Computed values

Crystal & Space group & Case & Method & Remark & Result \\
\hline
TaMo2Mn & Immm & - & MACE-MPA-0 (machine-learned potential) & without LO-TO splitting & highest optical phonon frequency at Γ 250 cm-1 \\
AlB2N3 & P-4m2 & - & MS1 & - & theoretical VBM–CBM gap 2.85 eV \\
Hf4PdGa & I422 & - & revTPSS & - & electronic density of states near the Fermi level (within about 0.2 eV) 0.976 states/eV per atom \\
TaNb2TiC4 & P3m1 & - & r2SCAN+rVV10 & - & volume 12.6 Å3/atom \\
CaAuH3 & R3m & - & SG4 & - & volume 11.9 Å3/atom \\
TaNbMoRh & P4mm & - & DFT-PBEsol & - & θD^el 343.8 K \\
Sc4Pt4Bi3Sb & P-43m & - & DFT-r2SCAN & - & volume 22.5 Å3/atom \\
Pb2SnSSe2 & P-3m1 & -1% biaxial strain in the (10-10) plane & WC & - & theoretical VBM–CBM gap 0.00 eV \\